Calculated properties

compound & symmetry & system & functional & remark & result \\
\hline
alpha-quartz SiO$_2$ & #154 & substitutional C impurity at the O site paired with a substitutional Mg impurity at the Si site, charge -1, spin 1/2, about C1 symmetry, nucleus: O with 2 Si at 1.60 to 1.65 Å, 2.83 Å from the atom with the most spin & HSE06 & - & ¹⁷O isotropic hyperfine coupling constant -6.13 MHz; ¹⁷O anisotropic hfi parameter (A∥ − a)/2 -1.36 MHz; eQV_zz/h at the ¹⁷O nucleus -5.96 MHz; asymmetry parameter η 0.12; local spin population from Voronoi analysis 0.009 electrons; s-orbital spin population in the atom's PAW sphere 0.001 electrons \\
monoclinic HfO2 & P21/c & interstitial Hf, charge +1, spin 1/2, about C1 symmetry, nucleus: O with 4 Hf at 2.11 to 2.25 Å, 3.35 Å from the atom with the most spin & r2SCAN on HSE06 geometries & in a test radical the isotropic part was over 25% off the all-electron value & ¹⁷O isotropic hyperfine coupling constant -17.8 MHz; ¹⁷O anisotropic hfi parameter (A∥ − a)/2 -3.60 MHz \\